Calculated properties

formula; case; functional; remark; only stable charge state within the gap of amorphous InGaZn₄O₇ [e]
Zn_i near the a-HfO₂/a-InGaZn₄O₇ interface; 7.1 Å into the amorphous InGaZn4O7 from interface 2, bonded to 4 O + 1 Zn at charge +2; DFT-HSE06; "one site in one model; shallow levels aren't counted"; 2